Simulation summary

Compound  Space group  System  Method  Remark  Result
zinc-blende AlAs  F-43m  interstitial Li, in the lowest form on its migration path  DFT-HSE06  not checked against measurements  relaxation volume of the defect with charge +1, electron chemical potential at the VBM 6.6 Å³; charge-state +1 relaxation volume, Fermi level pinned to the conduction band edge 3.2 Å³
wurtzite AlN co-doped with Ca (8.33% of cation sites) and Zr (8.33% of cation sites)  -  σ = 0, Al40Ca4Zr4N48 SQS (one configuration), homogeneous P reversal, wurtzite → h-BN-like → inverted wurtzite  DFT (LDA)  not checked against measurements  ferroelectric switching barrier 149.8 meV per formula unit; energy of the switched state referenced to the as-built state, dopants staying on the same sites 14.1 meV per formula unit; switched charge density along c divided by two (Ps) 122.0 μC cm⁻²
wz-ZnO with a cation-site Mg concentration of 41.7%  -  zero stress, one Zn28Mg20O48 special quasirandom structure (SQS)  DFT-PBEsol  not checked against measurements  c-axis longitudinal acoustic velocity with piezoelectric stiffening 6.80 km s⁻¹
free-electron attachment to gas-phase Fe(CO) producing the atomic iron anion and neutral CO  -  -  ωB97M-V//ωB97X-D3(BJ)  not checked against measurements; unsure, as CCSD(T) disagrees; a ground state's spin is unsure; the neutral has a lower form  thermochemical threshold Eth(0 K) -0.21 eV
*CH3CH2CH2 → *CH3CHCH2 + *H over Rh(111)  -  -  r2SCAN+rVV10//rev-vdW-DF2  the same calculation in rev-vdW-DF2 missed its lab check; the slab's lower magnetic state isn't used  activation energy from the adsorbed reactant 0.24 eV
stepped Si(001)-(2×1) with nonrebonded SB steps, H-terminated except at the reaction site  -  reaction PH2* + H* → PH* + H2(g) (elimination from an adsorbed fragment; the group's H leaves with the other site's H, and its P atom bonds to that site) at two neighbouring atoms of a step's edge (Si-PH2 and Si-H), periodic surface cell, 4.73 nm²  RPBE//r2SCAN+rVV10  not checked against measurements  activation energy barrier (Ea) 2.24 eV; reverse reaction barrier relative to the adsorbed product state 1.27 eV
rutile O2Sn  -  Vac_Sn defect, charge -1, spin 1/2, about C1 symmetry, nucleus: Sn with 6 O at 1.92 to 2.25 Å, 3.0 Å from the atom with the most spin  DFT-HSE06  the state is in doubt  integrated spin magnetization in the atom's Voronoi volume -0.002 electrons; s-projected spin magnetization within the atom's PAW sphere -0.001 electrons; local p-channel spin population (PAW-sphere projection) -0.002 electrons
the gas-phase oxidative addition Rh(CH2CHCH2)(CO)2 + NH3 → RhH(CH2CHCH2)(NH2)(CO)2  -  -  CCSD(T)//ωB97X-D3(BJ)  the same calculation in ωB97M-V missed its lab check on transition metals' reaction enthalpies; a species has a lower, rearranged form  enthalpy change of the reaction at 298 K 114.6 kJ/mol
quartz-type GeO2  -  Ru_Ge defect  DFT-HSE06  -  distance between Ru and its nearest neighbor O in the +3 charge state 1.65 Å; Δr(Ru) from the lattice site, q = +3 0.06 Å; distance between Ru and its nearest neighbor O in the +2 charge state 1.64 Å; Δr(Ru) from the lattice site, q = +2 0.16 Å; distance between Ru and its nearest neighbor O in the +1 charge state 1.77 Å; Δr(Ru) from the lattice site, q = +1 0.26 Å
oxidative addition reaction Pt(CH3)2(CO) + Si2H6 → Pt(SiH3)2(CH3)2(CO) in the gas phase  -  -  transition-state theory with Eckart tunneling on ωB97M-V//ωB97X-D3(BJ)  this method missed its lab check on rates; overstated, as the saddle lies below the reactants; may be far slower at low pressure  log₁₀ of the rate coefficient in cm³ molecule⁻¹ s⁻¹ at 100 °C in the high-pressure limit -9.5; log₁₀ of the rate coefficient in cm³ molecule⁻¹ s⁻¹ at 200 °C in the high-pressure limit -10.0; log₁₀ of the rate coefficient in cm³ molecule⁻¹ s⁻¹ at 300 °C in the high-pressure limit -10.7; log₁₀ of the rate coefficient in cm³ molecule⁻¹ s⁻¹ at 400 °C in the high-pressure limit -11.3
gas-phase reaction GeEt4 → GeEt3 + Et  -  -  r2SCAN-D4//PBE0-D3(BJ)  -  bond dissociation enthalpy, ΔH_298 289.8 kJ/mol
hydroxylated (101) surface of α-cristobalite SiO2, 4.9 OH nm⁻², all single silanols  -  reaction O-Zr(C5H5)(NMe2)2* + H → O-Zr(C5H5)(NMe2)* + HNMe2 (ligand's removal by a hydrogen atom; following O-H* + ZrCp(NMe2)3 → O-Zr(C5H5)(NMe2)2* + HNMe2; the grafted Zr is bonded to one O of the surface), periodic surface cell, 1.63 nm²  transition-state theory on r2SCAN+rVV10  not checked against measurements; the surface has already gained unpaired spins  log10 of the rate constant in s⁻¹ from the adsorbed state at 100 °C 11.0; log10 of the rate constant in s⁻¹ from the adsorbed state at 200 °C 11.5; log10 of the rate constant in s⁻¹ from the adsorbed state at 300 °C 11.8; log10 of the rate constant in s⁻¹ from the adsorbed state at 400 °C 12.0
Mo(110) surface with a 1/2 ML (2×1) oxygen overlayer in threefold sites  -  Hf atom (bonded to 4 N, and to 2 O of the surface) of intact adsorbed Hf(NMe2)4, adsorbed at a surface density of 0.89 × 10¹⁴ per cm²  PBEsol ΔSCF on r2SCAN+rVV10 geometries  its lab check passed, but had no case like this; partly dissociated, with a bond stretched by over 18%; its calibration, in a metal, may not carry over; at best metastable, as a reacted form is lower; less sure for a transition metal in a compound  BE(Hf 4f7/2) relative to the Fermi edge with single-line experimental calibration 15.58 eV
Σ = 51 (117) STGB (tilt axis [1-10]) in fcc-Al  -  -  DFT-PBEsol  not checked against measurements; the cut leaves faces that lie above the crystal's plain ones  work of separation 1.85 J m⁻²
gaseous CrO2H2  -  name: dihydridodioxochromium  binary-encounter-Bethe (BEB) theory on Hartree-Fock orbitals with an ωB97M-V threshold  not checked against measurements; its ionization threshold is unsure; Hartree-Fock's electronic state may differ from DFT's  total ionisation cross section σ_ion for 15 eV electrons 0.282 Å²; total ionisation cross section σ_ion for 20 eV electrons 1.49 Å²; total ionisation cross section σ_ion for 30 eV electrons 3.52 Å²; total ionisation cross section σ_ion for 50 eV electrons 5.42 Å²; total ionisation cross section σ_ion for 70 eV electrons 6.07 Å²; total ionisation cross section σ_ion for 100 eV electrons 6.28 Å²
cubic Ta  Im-3m  Ni diffusion by exchange with a vacancy, occupying the Ta lattice site, associated with a missing Ta atom  DFT-r2SCAN  -  QTAIM charge of Ni in the ground-state configuration -1.05 e; magnetic moment of the nickel atom in the minimum-energy configuration 0.0 μ_B; ΔV_rel (ground state) -15.4 Å³; minimum Ni-Ta distance in the ground state 2.80 Å
wurtzite AlN  P63mc  B on Al's site next to interstitial H, charge -1, atom: B with 1 H at 1.22 Å and 3 N at 1.63 to 1.64 Å, part of the defect  r2SCAN ΔSCF  such values missed their lab check, which had only other elements  B 1s XPS chemical shift vs. B on the Al site (q = 0) -1.41 eV; initial-state component of the B 1s XPS chemical shift, referenced to boron substituting for aluminum in the 0 charge state -1.37 eV; final-state screening term in ΔEB(B 1s) relative to B_Al(q = 0) -0.04 eV
bare Ru(0001)  -  C atom (bonded to 3 H and N; one of 2 alike) of intact adsorbed HNMe2, coverage 0.99 per nm²  PBEsol ΔSCF on r2SCAN+rVV10 geometries  its lab check passed, but had no case like this  BE(C 1s) relative to the Fermi edge with single-line experimental calibration 285.44 eV
the gas-phase dissociative electron attachment e⁻ + XeF2 → XeF + F⁻  -  -  r2SCAN-D4//ωB97X-D3(BJ)  not checked against measurements  thermochemical threshold Eth(0 K) -0.96 eV
bare W(110) versus amorphous Si3N4 with 4.3 NH2 and 4.3 NH per nm²  -  initial uptake of HfCl4 after the inhibitor butanoic acid (100 Pa; a layer with a one-molecule gap in each cell wherever it stays), at 10 Pa precursor  transition-state theory on optB88-vdW//r2SCAN+rVV10 (no better than guessing on published processes)  r2SCAN+rVV10 missed its lab check on sticking probabilities; first steps on ideal surfaces, not a film's selectivity; one patch of a glass that a learned potential made; the slab has a lower form; this approach missed its lab check on selectivity; uptake on W(110) is rough  decadic logarithm of the uptake rate ratio r(W(110))/r(Si3N4) at 350 °C 5.4
the reaction SiHF2* → SiHF* + F* on Si-terminated tetragonal MoSi2(112)  -  -  optB88-vdW//rev-vdW-DF2  not checked against measurements  reaction energy E_rxn, non-interacting separate adsorbates -0.12 eV
H_i near the SiO2/4H-SiC interface on the polar c-plane faces  -  1.0 Å into the 4H-SiC from interface 1, the Si face, (0001), of 4H-SiC against SiO2, bonded to 1 C + 1 Si at charge +1, bonded to 3 Si at charge -1  DFT-HSE06  one site in one model; its depth differs with its charge; this method missed its lab check  effective correlation energy U_eff at charge state 0 -1.24 eV
4H-CSi  P63mc  F_i–C_i center, 4H polytype, charge -2, spin 1/2, about Cs symmetry, nucleus: Si with 4 C at 1.84 to 1.89 Å, 4.39 Å from the atom with the most spin, mean of 2 alike  PBEsol on HSE06 geometries  the isotropic part lacks core polarization  isotropic hyperfine interaction with the ²⁹Si nucleus -25.3 MHz; ²⁹Si dipolar hyperfine coupling T (A∥ = a_iso + 2T) -2.18 MHz
(111)-stacked superlattice of MgO and BeO, both in the sodium chloride structure  -  4 and 2 cation planes in turn, stress-free, space group Cm, pseudocubic axes a ≤ b ≤ c, single domain at 0 K and fixed strain  DFT (LDA)  not checked against measurements; the rock-salt cell is partly reconstructed; functionals give different space groups; r2SCAN+rVV10 misses the rise in permittivity seen in real (Be,Mg)O films  average static dielectric constant 10.2; out-of-plane static dielectric constant 9.53; static κ along the a axis 9.63; static dielectric constant along b 9.86; static k value in the c direction 11.2